DFT results

## clean nickel (111) surface, ordered monolayer of the alkyne C8H6 (R-C≡CH → RCC* + ½ H2, R = phenyl), grafting density 3.85 molecules/nm², 2 per simulation cell
r2SCAN+rVV10 on rev-vdW-DF2 geometries results
remark: this kind of calculation missed its lab check; such changes were mostly too negative
work function shift relative to the uncoated surface: -1.13 eV

## alpha-Al2O3, chlorine on the oxygen site complexed with the oxygen self-interstitial, charge 0, spin 1/2, about C1 symmetry, nucleus: O with 4 Al at 1.82 to 2.02 Å, 3.95 Å from the atom with the most spin
DFT-HSE06 results
remark: this charge is never the stable one
p-orbital spin population in the atom's PAW sphere: 0.028 electrons

## NiCl2(10-14) + 1 NiCl2 unit, reaction Ni(NMe3)* + 2 Cl* → NiCl2(NMe3)(g) at the added Ni atom (originally bonded to 4 Cl), lateral cell area of 1.44 nm²
rev-vdW-DF2//r2SCAN+rVV10 results
remark: not checked against measurements
desorption energy (E_des) of the etch product: 1.70 eV

## amorphous InGaZnO4 of low density (5.53 g/cm³), O atom (of a hydroxyl; neighbours Zn at 2.05 Å (which has 5 O), In at 2.22 Å (6 O), In at 2.25 Å (6 O); H at 0.967 Å; 0.97 Å from the defect) at interstitial H (charge +1; as a hydroxyl; nearest metals Zn at 2.6 Å, In at 2.7 Å, In at 2.8 Å, Ga at 3.2 Å and Ga at 3.2 Å), 1 eV broadening, energy scale calibrated to ZnO's measured peak
r2SCAN with half a core hole results
remark: such values missed their lab check; a learned potential made the glass; includes a lasting rearrangement of the glass
O K-edge absorption onset at a cross section of 0.25 Mb: 533.69 eV
intensity-weighted mean energy of the O K-edge absorption (528–548 eV): 540.13 eV
O K-edge XAS peak position (1st of 3 peaks): 536.6 eV
O K-edge XAS peak position (peak 2 of 3): 538.8 eV
energy of the 3rd of 3 peaks in the O K-edge XAS spectrum: 546.6 eV

## amorphous Ga-Zn oxide (Ga:Zn = 1:1), O atom (bonded to 2 Ga and 1 Zn; 3.60 Å from the defect) at an O vacancy (charge 0; the missing O was bonded to 1 Ga and 2 Zn; nearest metals Ga at 1.5 Å, Zn at 1.8 Å, Zn at 2.1 Å, Ga at 2.8 Å and Ga at 3.3 Å)
DFT-r2SCAN results
remark: not checked against measurements; a learned potential made the glass; with the core hole its sign may differ
O 1s BE shift (initial state only) vs. mean O BE of the defect-free film: -0.01 eV
O 1s BE shift (initial state only, same atom, defective minus pristine): -0.19 eV

## the aqueous oxidation of the In-P bond of In(OH)2(H2O)-PH2 (a cluster model of InP) by H2O2, 1 further explicit water, etchant at 1 mol/L, multistep oxidation
ωB97M-V/SMD//B3LYP-D4 results
remark: this method missed its lab check; in ωB97M-V/SMD it lies below a neighboring minimum, so is no barrier from that side; includes the metal's uptake of water; the metal may hold too few waters
ΔG(TS3, 2 H transfers) vs. separated reactants at 25 °C: -290.0 kJ mol⁻¹

## monoclinic ZrO2, magnesium on the zirconium site complexed with a missing oxygen atom, +1 charge state, spin-1/2, at the O site with 3 Zr neighbors at an average distance of 2.09 Å, near-C1 symmetry
DFT-HSE06 results
remark: this charge is never the stable one
net unpaired spin on all magnesium atoms combined: 0.00 electrons
net unpaired spin on all oxygen atoms combined: 1.03 electrons
net unpaired spin on all zirconium atoms combined: -0.03 electrons

## a free-standing (111) film of 6 cation layers cut from monoclinic (P21/c) Hf0.5Zr0.5O2, Hf and Zr in alternate planes, bare, doped with 1 La for Hf and 1 interstitial H per 49 Å² cell, dopants in the outermost cation layer
LDA on r2SCAN+rVV10 geometries results
remark: the same calculation in r2SCAN+rVV10 missed its lab check
E_seg(La) relative to mid-slab sites (negative if the segregated site is preferred): -2.530 eV per La

## CH2 adsorbed on Ru(0001) with a precoverage of 5.9 CH3 nm⁻², simulation cell of 1.02 nm² in the surface plane
optB88-vdW//rev-vdW-DF2 results
remark: the same calculation in rev-vdW-DF2 missed its lab check on clean surfaces
reaction energy of formation from gaseous CH4 and gaseous H2: 0.71 eV
change in adsorption energy relative to the clean surface (positive = weaker binding): 0.20 eV

## SiO2 on Si0.75Ge0.25(001) strained to Si, Si dangling bond (backed by two Si and one Ge, a centre of the Pb family) near the interface, 0.9 Å into the Si0.75Ge0.25 from interface 1, total charge 0, reaction: Si• + H2S → Si-SH + H
r2SCAN+rVV10 + transition-state theory with a kT/h prefactor results
remark: one path at one site in one model; the released atom ends up bonded, not free; not checked against measurements
log10(kf/s⁻¹) with zero-point energy correction at 125 °C: 8.8
log10(kf/s⁻¹) with zero-point energy correction at 400 °C: 10.7
base-10 logarithm of the reverse rate constant (s⁻¹) including zero-point energy at 125 °C: 2.2
base-10 logarithm of the reverse rate constant (s⁻¹) including zero-point energy at 400 °C: 6.8

## MoC (space group P-6m2), Re on Mo's site, rich limits set by the pure elements or spontaneous vacancies, ignoring other compounds
RPBE on r2SCAN geometries results
remark: not checked against measurements
dissolution energy of Re from bulk Re (Mo-rich): 0.04 eV
dissolution energy of Re from bulk Re (C-rich): -0.33 eV

## HfZrO4 (space group Pc), Mn on Hf's site, polar orthorhombic phase, Hf and Zr in alternate (001) planes, charge 0, spin 3/2, about C1 symmetry, nucleus: O with 1 Mn at 1.92 Å, 1 Hf at 2.23 Å and 1 Zr at 2.24 Å, 1.92 Å from the atom with the most spin
DD-PBE0 on HSE06 geometries results
¹⁷O isotropic hyperfine coupling constant: 0.49 MHz
anisotropic ¹⁷O hyperfine coupling constant b (A∥ = a + 2b): 4.95 MHz
CQ(¹⁷O): -5.33 MHz
net spin within the atom's Voronoi cell: 0.009 electrons

## amorphous indium zinc oxide with an atomic In:Zn ratio of 1:2, Zn atom (bonded to 4 O; to 5 O without the defect; 3.25 Å from the defect) at interstitial H (charge -1; as a hydroxyl; nearest metals Zn at 2.7 Å, In at 2.7 Å, Zn at 2.8 Å, Zn at 3.1 Å and Zn at 3.1 Å)
DFT-r2SCAN results
remark: not checked against measurements; a learned potential made the glass; it may ionize in a larger cell; metals trap two of the electrons, and in HSE06 such forms are almost never as stable as charge +1; includes a lasting rearrangement of the glass; without the cell's charged background, about 0.2 eV higher per unit of positive charge; with the core hole its sign may differ
Zn 1s BE shift (initial state only) vs. mean Zn BE of the defect-free film: 0.15 eV
Zn 1s BE shift (initial state only, same atom, defective minus pristine): 0.46 eV

## a-SiO2 with 1.4 free OH/nm², reaction Si* + 4 Hhfac(g) → Si vacancy holding 4 H + Si(hfac)4(g) at a top Si atom (originally bonded to 4 O), lateral cell area of 1.45 nm²
RPBE//r2SCAN+rVV10 results
remark: r2SCAN+rVV10 missed its lab check on which materials etch; a state may be metastable; another Si also takes a fifth neighbour, which the equation doesn't show; one patch of a glass that a learned potential made; the site is in a strained three-membered ring; the surface is metastable, as it has a lower form
ΔE_overall per atom removed: 1.09 eV

## the aqueous cleavage of the Si-O bond of Si(OSi(OH)3)F2-OSi(OH)3 (a cluster model of SiO2) by HF2⁻, 3 further explicit waters, etchant at 1 mol/L, associative path
PBE0-D3(BJ)/SMD//B3LYP-D4 results
remark: this method missed its lab check; in ωB97M-V/SMD it lies below a neighboring minimum, so is no barrier from that side
free energy of the H-transfer transition state TS3 relative to the isolated reactants at 25 °C: 1.0 kJ mol⁻¹

## amorphous indium gallium zinc oxide with an atomic ratio of In:Ga:Zn = 1:1:2, Zn atom (bonded to 4 O; 3.89 Å from the defect) at an O vacancy with one H 2.1 Å away (charge -1; as H on metal; the missing O was bonded to 2 Ga and 1 Zn; the metals nearest to the vacant site are Ga at 1.4 Å, Ga at 1.4 Å, Zn at 2.1 Å, In at 3.1 Å and Zn at 3.1 Å)
DFT-r2SCAN results
remark: not checked against measurements; a learned potential made the glass; metals trap two of the electrons, and in HSE06 such forms are almost never as stable as charge +1; without the cell's charged background, about 0.2 eV higher per unit of positive charge; with the core hole its sign may differ
Zn 1s BE shift (initial state only) vs. mean Zn BE of the defect-free film: -0.19 eV
Zn 1s BE shift (initial state only, same atom, defective minus pristine): 0.05 eV